Relaxed structures from a DFT study of interstitial H near the interface of amorphous ZrO2 on amorphous Al2O3

They can include metastable forms and reference structures, such as a clean host or a free molecule. Learned potentials proposed many of the starting structures, and made any amorphous part.

A periodic cell (Al52HO158Zr40, net moment 1 μB), relaxed in r2SCAN:
251
Lattice="11 0 0 0 11 0 0 0 23.5601" pbc="T T T"
O 0.702 4.508 0.079
Al 7.741 5.641 0.052
Zr 0.03 6.56 0.144
Al 3.301 7.127 0.071
Zr 4.609 2.273 0.443
O 9.595 3.087 0.447
Zr 1.109 9.455 0.374
O 3.738 5.402 0.535
O 2.299 0.141 0.57
O 7.079 7.193 0.585
Zr 8.116 1.798 0.862
O 10.104 8.301 1.047
Zr 4.478 9.988 1.026
Zr 8.026 8.884 1.078
O 1.684 7.541 1.256
O 4.378 7.782 1.408
O 8.573 10.934 1.45
O 0.844 1.935 1.647
O 7.418 4.904 1.659
O 6.305 9.803 1.754
Zr 5.396 5.791 1.89
O 4.312 1.092 2.003
O 4.956 3.674 2.029
Zr 10.935 3.816 2.066
O 10.297 5.896 2.104
O 0.807 9.749 2.416
O 6.931 1.613 2.632
O 3.357 9.894 2.704
Zr 2.062 0.589 2.759
O 1.532 4.254 3.117
Zr 10.615 7.99 3.057
O 8.495 8.904 3.125
Zr 2.937 7.966 3.196
O 3.888 6.164 3.349
O 9.456 3.418 3.399
O 6.591 6.674 3.417
Zr 7.407 10.776 3.452
Zr 5.133 2.407 3.621
Zr 8.282 5.246 3.561
O 1.261 7.004 3.924
O 3.255 1.575 4.141
O 9.042 0.702 4.231
O 6.744 3.878 4.251
O 9.385 6.92 4.432
O 0.953 0.732 4.48
Zr 2.597 5.107 4.53
O 6.053 9.543 4.467
H 0.898 3.127 4.754
O 4.223 3.909 4.754
Zr 7.435 7.916 4.864
Zr 8.301 2.542 5.006
O 10.904 8.931 4.97
O 3.396 8.417 5.112
O 6.422 1.433 5.197
O 1.498 3.321 5.488
Zr 10.377 10.807 5.518
O 7.483 5.924 5.704
O 8.471 9.617 5.671
Zr 2.354 1.328 6.012
Zr 5.718 4.766 5.992
Zr 10.871 7.135 6.09
Zr 4.759 9.399 6.138
O 1.569 5.855 6.21
O 4.147 0.369 6.279
O 10.035 1.963 6.299
O 10.155 5.149 6.301
O 4.126 5.979 6.458
O 6.483 8.266 6.664
O 7.689 3.404 6.78
O 1.321 10.819 6.786
O 4.817 3.249 7.199
Zr 0.664 4.128 7.3
Zr 5.761 1.405 7.387
Zr 8.43 5.212 7.529
O 1.079 8.078 7.472
O 7.763 0.76 7.646
Zr 7.797 9.649 7.583
O 9.925 10.46 7.594
Zr 2.841 6.898 7.735
O 9.352 7.322 7.651
O 1.707 2.398 7.826
O 5.809 10.341 7.919
O 6.371 5.294 7.976
O 3.738 8.732 7.978
Zr 9.499 1.6 8.233
O 10 3.735 8.452
Zr 0.734 9.865 8.478
O 1.478 5.462 8.597
O 3.956 0.99 8.85
Zr 5.075 4.194 9.047
O 6.16 2.4 9.22
O 4.074 6.046 9.44
O 0.048 0.808 9.485
O 8.408 9.286 9.504
Zr 4.316 10.047 9.53
O 8.578 5.576 9.568
Zr 2.268 1.772 9.772
O 3.19 3.652 9.812
O 2.19 10.417 9.843
Zr 9.466 7.436 9.91
O 8.925 2.172 10.132
O 0.053 8.721 10.065
O 5.804 8.495 10.152
O 2.288 7.418 10.288
Zr 2.101 5.346 10.539
O 0.795 3.716 10.64
Zr 9.592 4.056 10.638
O 5.844 10.953 10.673
Zr 5.665 1.885 11.126
O 5.603 4.044 11.082
O 10.654 6.074 11.097
Zr 4.5 7.273 11.079
Zr 7.298 9.62 11.194
O 3.729 1.587 11.428
Zr 10.203 0.857 11.452
O 3.698 9.119 11.46
O 8.46 7.845 11.601
Zr 1.579 8.963 11.581
O 1.308 1.444 11.751
O 8.229 0.35 11.939
O 8.251 4.466 12.16
O 3.267 5.931 12.215
O 6.184 6.569 12.215
O 10.181 2.722 12.282
Al 6.527 4.835 12.296
O 10.96 10.121 12.299
Al 0.892 3.17 12.365
Al 2.763 1.227 12.902
Al 10.789 6.292 12.874
O 6.495 2.129 12.957
O 1.151 7.467 13.025
Al 7.568 7.355 13.13
O 0.713 4.794 13.188
O 6.984 9.11 13.172
O 2.13 10.48 13.397
Al 8.132 1.35 13.528
O 2.241 2.904 13.534
O 9.127 6.324 13.691
O 4.272 0.653 13.814
Al 2.772 6.605 13.817
O 9.828 0.747 13.869
O 6.632 4.641 14.059
O 3.571 8.203 14.146
Al 0.334 10.687 14.066
Al 8.419 4.567 14.153
Al 5.639 1.542 14.422
Al 3.599 10.026 14.426
O 8.659 2.835 14.47
O 7.046 0.475 14.727
O 4.399 5.884 14.673
Al 1.546 4.086 14.835
Al 6.874 9.704 14.844
O 6.794 7.331 14.912
O 0.869 1.207 15.078
Al 10.235 2.13 15.098
O 1.962 5.831 15.247
Al 4.928 7.553 15.194
Al 5.414 4.634 15.318
O 5.202 9.506 15.441
O 10.834 9.647 15.402
O 10.845 3.845 15.473
O 5.227 2.837 15.565
O 8.244 9.187 15.833
O 3.071 10.795 15.946
O 8.437 5.22 15.968
Al 8.213 7.321 16.096
Al 2.2 1.335 16.225
O 2.4 3.192 16.167
O 9.989 7.087 16.388
O 9.653 1.233 16.514
Al 9.333 10.431 16.55
Al 10.249 5.191 16.605
Al 0.064 8.462 16.692
O 4.33 7.381 16.857
Al 2.266 6.249 16.991
O 5.862 4.899 17.068
Al 4.36 10.306 17.168
Al 5.506 2.424 17.334
O 1.635 7.919 17.336
O 5.29 0.752 17.419
O 7.251 2.854 17.535
Al 7.652 4.66 17.505
O 0.722 5.498 17.534
O 7.362 7.171 17.679
Al 8.517 1.666 17.759
O 10.351 9.7 17.823
O 8.028 10.987 17.81
O 2.484 1.545 17.933
Al 2.532 3.387 17.964
Al 5.619 7.638 18.011
O 9.575 4.365 18.096
O 3.197 5.176 18.069
O 5.558 9.364 18.202
O 2.989 10.071 18.383
O 4.409 3.169 18.596
Al 4.909 4.988 18.643
Al 2.145 8.658 18.871
Al 6.91 10.24 18.907
O 1.152 3.54 19.132
Al 0.144 5.051 19.213
O 7.61 5.117 19.246
O 9.117 2.062 19.339
Al 2.688 0.5 19.441
O 5.31 6.59 19.366
Al 10.687 10.375 19.435
Al 8.011 6.958 19.456
O 9.745 6.852 19.643
O 0.858 0.625 19.732
O 7.682 8.852 19.704
Al 8.8 3.842 19.777
O 0.69 8.986 19.836
O 1.134 6.242 20.151
O 3.06 7.923 20.157
O 6.693 0.431 20.276
Al 0.995 2.295 20.378
O 2.747 1.997 20.465
O 5.351 4.437 20.464
Al 3.979 3.212 20.577
Al 0.015 7.551 20.591
O 9.448 10.794 20.597
Al 8.252 1.283 20.743
O 10.241 4.27 20.723
O 3.75 10.634 20.752
Al 2.701 6.314 20.992
O 7.845 3.053 21.086
Al 5.722 6.079 21.197
O 7.261 6.96 21.167
O 2.978 4.529 21.324
Al 7.24 8.693 21.406
Al 3.962 8.881 21.383
Al 5.266 0.297 21.452
O 5.066 2.227 21.594
O 5.66 9.371 21.714
Al 6.374 3.463 21.868
O 4.326 6.958 21.938
O 0.415 2.395 22.068
O 0.053 8.076 22.292
Al 9.49 10.622 22.351
O 8.409 0.992 22.521
Al 10.319 3.853 22.507
O 6.382 5.071 22.622
O 1.949 6.359 22.641
O 8.381 9.271 22.617
O 9.388 5.504 22.962
O 3.098 8.927 23.031
Al 2.48 4.55 23.093
O 0.028 10.956 23.095
O 5.077 0.371 23.231
O 2.732 2.773 23.415
Al 1.241 1.526 23.476
O 6.562 2.7 23.531

A periodic cell (Al52HO158Zr40, charge -1), relaxed in r2SCAN:
251
Lattice="11 0 0 0 11 0 0 0 23.5601" pbc="T T T"
O 0.736 4.494 0.053
Zr 0.015 6.487 0.27
Zr 1.169 9.489 0.296
O 2.37 0.149 0.427
Zr 4.643 2.24 0.432
O 9.593 3.087 0.508
O 3.895 5.371 0.489
O 6.897 7.193 0.482
Zr 8.116 1.787 0.792
O 9.743 8.006 1.087
Zr 7.884 8.863 1.062
Zr 4.382 10.041 1.078
O 8.514 10.899 1.344
O 0.819 1.897 1.351
O 1.307 7.697 1.477
O 4.298 7.76 1.464
O 7.439 4.961 1.557
O 6.199 9.798 1.823
Zr 5.413 5.76 1.94
O 4.349 1.042 1.991
O 5.004 3.639 2.034
O 10.206 5.643 2.103
Zr 0.065 3.617 2.211
O 0.466 10.04 2.18
O 6.957 1.633 2.56
O 3.071 9.846 2.631
Zr 1.821 0.746 2.752
O 1.751 4.431 2.846
Zr 10.632 8.239 2.936
O 8.455 9.015 3.123
Zr 8.409 5.337 3.317
O 6.725 6.71 3.347
Zr 2.972 7.909 3.269
O 3.986 6.131 3.422
Zr 7.383 10.799 3.425
H 0.695 2.324 3.481
Zr 5.163 2.341 3.605
O 9.485 3.577 3.638
O 1.199 7.087 3.94
O 3.217 1.635 4.065
O 6.963 3.952 4.218
O 9.038 0.687 4.26
O 9.441 6.985 4.304
Zr 2.689 4.851 4.5
O 6.078 9.602 4.498
O 1.069 0.453 4.6
O 4.432 3.863 4.743
Zr 7.501 7.941 4.875
O 10.943 9.037 4.858
Zr 8.348 2.515 5.041
O 6.476 1.458 5.13
O 3.437 8.39 5.147
O 1.722 3.347 5.581
Zr 10.367 10.819 5.598
O 7.563 6.018 5.748
Zr 0.141 7.15 5.768
O 8.543 9.544 5.752
Zr 2.359 1.379 5.977
Zr 5.894 4.747 5.995
O 1.733 5.852 6.079
Zr 4.798 9.436 6.165
O 4.2 0.424 6.261
O 10.076 1.956 6.298
O 10.239 5.421 6.447
O 4.275 5.931 6.519
O 6.462 8.283 6.646
O 7.773 3.512 6.719
O 1.363 10.886 6.93
O 4.921 3.233 7.193
Zr 0.739 4.134 7.195
Zr 5.795 1.371 7.441
O 1.044 8.024 7.386
O 7.811 0.769 7.607
Zr 8.487 5.348 7.607
O 9.955 10.422 7.636
Zr 2.927 6.868 7.656
Zr 7.858 9.521 7.675
O 1.631 2.388 7.913
O 8.929 7.537 7.94
O 6.449 5.283 8.02
O 3.716 8.746 7.971
O 5.838 10.318 7.966
Zr 9.543 1.606 8.265
O 10.026 3.747 8.429
O 1.592 5.438 8.515
Zr 0.767 9.802 8.47
O 3.962 0.974 8.869
Zr 5.099 4.195 9.023
O 6.17 2.38 9.244
O 4.108 6.054 9.433
O 0.04 0.771 9.531
Zr 4.309 10.04 9.549
O 8.609 5.579 9.645
O 8.468 9.52 9.668
Zr 2.246 1.755 9.77
O 3.225 3.638 9.802
O 2.193 10.396 9.882
Zr 9.42 7.506 9.992
O 8.933 2.179 10.132
O 0.071 8.692 10.096
O 5.818 8.5 10.157
O 2.307 7.416 10.302
Zr 2.14 5.342 10.482
Zr 9.623 4.066 10.63
O 0.82 3.739 10.662
O 5.782 10.968 10.735
Zr 5.631 1.913 11.149
O 5.626 4.064 11.072
O 10.65 6.087 11.125
Zr 4.507 7.269 11.084
Zr 7.26 9.68 11.254
Zr 10.179 0.843 11.457
O 3.707 1.616 11.461
O 3.709 9.103 11.493
Zr 1.581 8.956 11.589
O 8.4 7.887 11.657
O 1.286 1.441 11.773
O 8.189 0.407 11.988
O 8.266 4.472 12.187
O 3.253 5.917 12.213
O 6.168 6.571 12.243
O 10.178 2.716 12.286
Al 6.542 4.841 12.298
O 10.94 10.11 12.319
Al 0.883 3.176 12.377
Al 2.738 1.232 12.916
Al 10.78 6.292 12.892
O 6.463 2.153 12.985
O 1.149 7.461 13.056
O 0.665 4.781 13.243
Al 7.529 7.377 13.166
O 6.938 9.129 13.231
O 2.117 10.473 13.408
O 2.232 2.915 13.547
Al 8.115 1.378 13.555
O 9.108 6.352 13.721
O 4.245 0.656 13.843
Al 2.752 6.6 13.814
O 9.804 0.743 13.902
O 6.626 4.641 14.066
Al 8.415 4.579 14.149
Al 0.316 10.685 14.064
O 3.557 8.198 14.165
Al 5.613 1.552 14.433
Al 3.579 10.021 14.438
O 8.66 2.85 14.492
O 4.379 5.873 14.678
O 7.025 0.504 14.765
Al 1.528 4.088 14.844
O 6.766 7.311 14.936
Al 6.851 9.737 14.885
O 0.866 1.208 15.068
Al 10.233 2.131 15.106
Al 4.911 7.542 15.196
Al 5.405 4.631 15.319
O 1.946 5.833 15.265
O 10.824 9.651 15.413
O 10.846 3.833 15.527
O 5.181 9.511 15.471
O 5.216 2.836 15.587
O 8.231 9.183 15.84
O 8.428 5.222 15.976
O 3.046 10.782 15.965
Al 8.213 7.303 16.077
Al 2.186 1.332 16.223
O 2.394 3.188 16.167
O 9.985 7.086 16.386
O 9.667 1.228 16.523
Al 9.336 10.426 16.542
Al 10.241 5.191 16.624
Al 0.057 8.457 16.693
O 4.32 7.372 16.861
Al 2.242 6.257 17
O 5.85 4.899 17.071
Al 4.34 10.29 17.178
Al 5.495 2.408 17.348
O 5.271 0.736 17.448
O 1.627 7.931 17.351
Al 7.636 4.672 17.517
O 7.241 2.852 17.567
O 0.69 5.545 17.578
O 7.372 7.151 17.67
Al 8.524 1.669 17.753
O 10.338 9.68 17.828
O 8.018 10.993 17.79
O 2.441 1.54 17.934
Al 2.511 3.385 17.957
Al 5.628 7.622 17.991
O 9.547 4.369 18.102
O 3.165 5.181 18.07
O 5.545 9.345 18.204
O 2.972 10.063 18.408
O 4.362 3.156 18.565
Al 4.868 4.975 18.623
Al 2.115 8.657 18.896
Al 6.899 10.238 18.88
O 1.12 3.567 19.108
O 9.176 2.039 19.322
Al 0.113 5.091 19.257
O 7.605 5.128 19.266
O 5.305 6.578 19.339
Al 2.652 0.509 19.441
Al 8.042 6.962 19.438
Al 10.663 10.349 19.436
O 0.822 0.613 19.713
O 9.773 6.834 19.663
O 7.699 8.848 19.657
Al 8.793 3.825 19.765
O 0.664 8.968 19.878
O 6.687 0.424 20.247
O 3.034 7.918 20.182
Al 0.915 2.304 20.317
O 1.108 6.228 20.27
O 5.3 4.415 20.408
O 2.68 2.013 20.461
Al 3.919 3.217 20.592
O 9.408 10.746 20.574
Al 8.259 1.256 20.694
O 10.213 4.246 20.733
Al 10.996 7.547 20.684
O 3.712 10.66 20.764
O 7.782 2.997 20.983
Al 5.771 6.051 21.102
Al 2.688 6.325 21.054
O 7.288 6.975 21.14
Al 3.967 8.913 21.346
Al 5.264 0.296 21.433
O 2.962 4.556 21.355
Al 7.242 8.706 21.358
O 5.03 2.207 21.562
O 5.659 9.382 21.608
Al 6.351 3.432 21.802
O 4.401 6.946 21.879
O 0.396 2.394 22.014
Al 9.473 10.598 22.34
O 0.068 8.056 22.391
O 8.448 1.013 22.464
O 6.432 5.044 22.489
Al 10.334 3.852 22.554
O 8.333 9.274 22.607
O 2.053 6.422 22.788
O 9.388 5.504 22.936
O 0.081 10.897 22.931
O 3.181 8.887 23.033
Al 2.513 4.562 23.137
O 5.12 0.337 23.219
Al 1.335 1.5 23.281
O 2.797 2.78 23.364
O 6.561 2.706 23.47
Al 7.715 5.706 23.493
Al 3.579 7.093 23.514

A periodic cell (Al52HO158Zr40, charge -1), relaxed in r2SCAN:
251
Lattice="11 0 0 0 11 0 0 0 23.5601" pbc="T T T"
O 0.705 4.515 0.109
Zr 0.03 6.547 0.147
Al 3.288 7.138 0.073
Zr 4.617 2.265 0.447
Zr 1.111 9.456 0.378
O 9.621 3.122 0.543
O 3.759 5.415 0.516
O 7.107 7.25 0.508
O 2.306 0.144 0.576
Zr 8.142 1.84 0.859
O 10.099 8.286 1.05
Zr 4.461 9.986 1.023
Zr 8.05 8.901 1.071
O 1.683 7.553 1.229
O 4.382 7.776 1.405
O 8.568 10.955 1.434
O 7.435 4.974 1.612
O 0.801 1.896 1.687
O 6.298 9.796 1.742
Zr 5.332 5.781 1.901
O 4.348 1.084 2.002
O 5.016 3.681 1.997
O 10.266 5.871 2.088
Zr 0.091 3.855 2.247
O 0.775 9.775 2.39
O 6.966 1.656 2.63
O 2.016 4.154 2.561
O 3.346 9.877 2.699
Zr 2.061 0.581 2.767
Zr 10.655 7.996 3.053
O 8.488 8.931 3.126
Zr 3.001 7.929 3.249
Zr 8.256 5.285 3.442
O 3.924 6.145 3.378
O 6.631 6.686 3.389
Zr 7.365 10.786 3.38
O 9.355 3.498 3.518
Zr 5.136 2.44 3.632
O 1.307 6.969 3.803
H 0.4 4.655 4.043
O 3.28 1.567 4.128
O 8.981 0.617 4.314
O 6.876 3.923 4.268
Zr 2.375 4.936 4.315
O 9.393 6.916 4.386
O 0.956 0.701 4.471
O 6.098 9.597 4.506
O 4.301 3.958 4.681
Zr 7.463 7.931 4.891
O 10.988 8.905 4.935
Zr 8.32 2.459 5.036
O 3.422 8.439 5.148
O 6.403 1.478 5.187
O 1.777 3.37 5.581
Zr 10.42 10.761 5.55
O 7.503 5.959 5.72
O 8.607 9.45 5.76
Zr 2.321 1.405 5.972
Zr 5.707 4.82 5.971
O 1.558 5.931 6.144
Zr 10.844 7.126 6.11
Zr 4.761 9.447 6.183
O 4.137 0.417 6.321
O 10.072 1.945 6.268
O 10.146 5.158 6.314
O 4.212 6.045 6.542
O 6.482 8.311 6.683
O 7.772 3.391 6.766
O 1.301 10.844 6.792
O 4.846 3.283 7.178
Zr 0.739 4.129 7.157
Zr 5.756 1.433 7.395
O 1.054 8.1 7.473
O 7.789 0.784 7.575
Zr 8.462 5.2 7.558
Zr 7.813 9.677 7.606
O 9.937 10.473 7.624
Zr 2.835 6.917 7.677
O 9.38 7.278 7.715
O 1.62 2.348 7.895
O 6.417 5.289 7.978
O 3.72 8.778 7.99
O 5.821 10.377 7.955
Zr 9.539 1.635 8.224
O 10.042 3.732 8.449
O 1.543 5.438 8.539
Zr 0.759 9.881 8.481
O 3.99 1.025 8.918
Zr 5.089 4.232 9.026
O 6.178 2.429 9.205
O 0.033 0.796 9.517
O 4.087 6.07 9.454
O 8.398 9.281 9.513
O 8.579 5.56 9.603
Zr 4.314 10.068 9.555
Zr 2.246 1.795 9.783
O 3.216 3.655 9.798
Zr 9.478 7.43 9.922
O 2.195 10.441 9.864
O 8.916 2.169 10.122
O 0.051 8.733 10.075
O 5.793 8.509 10.171
O 2.278 7.425 10.302
Zr 2.12 5.347 10.489
Zr 9.61 4.041 10.618
O 0.825 3.718 10.662
O 5.841 10.965 10.719
Zr 5.621 1.911 11.095
O 5.613 4.068 11.068
O 10.668 6.073 11.101
Zr 4.488 7.279 11.092
Zr 7.293 9.621 11.205
Zr 10.201 0.848 11.451
O 3.708 1.623 11.471
O 3.687 9.126 11.48
O 8.46 7.849 11.614
Zr 1.57 8.96 11.588
O 1.29 1.442 11.78
O 8.239 0.337 11.949
O 8.264 4.473 12.168
O 3.25 5.925 12.216
O 6.181 6.575 12.223
O 10.171 2.718 12.274
Al 6.541 4.843 12.284
O 10.95 10.113 12.317
Al 0.881 3.175 12.383
Al 2.744 1.231 12.924
O 6.483 2.12 12.931
Al 10.784 6.288 12.879
O 1.143 7.464 13.045
Al 7.564 7.358 13.136
O 0.672 4.783 13.231
O 6.973 9.109 13.185
O 2.118 10.478 13.415
Al 8.126 1.353 13.517
O 2.224 2.908 13.559
O 9.121 6.334 13.705
O 4.253 0.653 13.837
Al 2.758 6.601 13.817
O 9.818 0.747 13.887
O 6.629 4.638 14.051
Al 8.417 4.566 14.14
Al 0.323 10.684 14.071
O 3.563 8.198 14.156
Al 5.632 1.549 14.401
Al 3.587 10.023 14.436
O 8.652 2.835 14.47
O 7.036 0.484 14.723
O 4.391 5.881 14.677
Al 6.864 9.716 14.848
Al 1.529 4.083 14.853
O 6.784 7.321 14.92
O 0.859 1.202 15.093
Al 10.223 2.124 15.107
Al 4.922 7.548 15.195
Al 5.414 4.633 15.312
O 1.957 5.826 15.259
O 5.195 9.505 15.449
O 10.822 9.645 15.41
O 10.836 3.829 15.507
O 5.226 2.837 15.558
O 8.233 9.187 15.834
O 8.431 5.214 15.974
O 3.057 10.785 15.96
Al 8.207 7.314 16.092
Al 2.192 1.33 16.235
O 2.395 3.188 16.181
O 9.981 7.084 16.397
O 9.642 1.228 16.522
Al 10.239 5.186 16.618
Al 9.325 10.427 16.55
Al 0.056 8.459 16.697
O 4.327 7.381 16.861
Al 2.253 6.244 17
O 5.855 4.896 17.067
Al 4.351 10.304 17.177
Al 5.495 2.422 17.328
O 1.627 7.916 17.34
O 5.277 0.752 17.425
O 7.241 2.849 17.537
Al 7.643 4.654 17.509
O 0.711 5.497 17.548
O 7.359 7.173 17.68
Al 8.505 1.66 17.765
O 10.342 9.699 17.828
O 8.016 10.981 17.813
O 2.469 1.537 17.944
Al 2.525 3.38 17.976
Al 5.618 7.638 18.009
O 9.569 4.362 18.109
O 3.187 5.178 18.08
O 5.552 9.363 18.212
O 2.978 10.068 18.393
O 4.396 3.165 18.588
Al 4.898 4.985 18.643
Al 2.136 8.654 18.876
Al 6.908 10.233 18.918
O 1.147 3.537 19.144
Al 0.136 5.045 19.229
O 7.604 5.118 19.248
O 9.118 2.059 19.337
O 5.311 6.591 19.361
Al 10.681 10.375 19.438
Al 2.673 0.5 19.452
Al 8.01 6.955 19.456
O 9.743 6.836 19.647
O 7.684 8.845 19.709
O 0.846 0.628 19.751
Al 8.799 3.841 19.785
O 0.679 8.981 19.837
O 1.129 6.235 20.161
O 3.05 7.914 20.157
O 6.691 0.428 20.281
Al 0.978 2.302 20.405
O 2.733 1.997 20.474
O 5.325 4.44 20.453
Al 3.96 3.213 20.591
Al 0.009 7.544 20.597
O 9.436 10.794 20.588
Al 8.248 1.289 20.738
O 10.241 4.24 20.745
O 3.743 10.632 20.752
Al 2.694 6.303 21.005
O 7.809 3.049 21.054
Al 5.713 6.082 21.183
O 7.263 6.956 21.17
O 2.966 4.519 21.351
Al 7.245 8.69 21.417
Al 3.962 8.873 21.377
Al 5.26 0.293 21.451
O 5.055 2.226 21.593
O 5.659 9.368 21.694
Al 6.361 3.462 21.863
O 4.322 6.96 21.929
O 0.411 2.396 22.103
O 0.042 8.065 22.292
Al 9.499 10.646 22.344
O 8.453 1.039 22.511
Al 10.326 3.852 22.572
O 6.372 5.074 22.599
O 1.948 6.357 22.646
O 8.384 9.305 22.607
O 9.386 5.505 22.938
O 3.108 8.933 23.026
Al 2.472 4.541 23.136
O 0.036 10.953 23.089
O 5.084 0.364 23.226
O 2.734 2.76 23.432
Al 1.232 1.533 23.516
O 6.573 2.704 23.516
Al 7.733 5.692 23.546
